Simulation summary

Compound  Space group  Theory  Remark  Energy of mixing from Sn and Pb in the I41/amd structure [meV/atom]
SnPb3  I-42d  DFT-PBEsol  doubtful: the cell and its end members may not have kept one structure  5.970